- monoclinic HfO₂ (P2₁/c, monoclinic), Oᵢ–Si_{Hf} pair, charge +1, spin 1/2, about C1 symmetry, nucleus: O with 1 Si at 1.77 Å and 2 Hf at 2.08 to 2.18 Å, 2.28 Å from the atom with the most spin: r2SCAN on HSE06 geometries (remark: in a test radical the isotropic part was over 25% off the all-electron value) isotropic part of the ¹⁷O hyperfine tensor -21.5 MHz, uniaxial hyperfine constant b of the oxygen-17 nucleus (A∥ = a + 2b) -18.7 MHz
- α-quartz SiO2 (P3221), vanadium (V, which isn't a vacancy) on Si's site, charge -1, spin 1, about C2 symmetry, nucleus: O with 2 Si at 1.60 to 1.63 Å, 4.1 Å from the atom with the most spin, mean of 2 alike: r2SCAN on HSE06 geometries (remark: in a test radical the isotropic part was over 25% off the all-electron value) isotropic part of the ¹⁷O hyperfine tensor -0.74 MHz, uniaxial hyperfine constant b of the oxygen-17 nucleus (A∥ = a + 2b) -0.19 MHz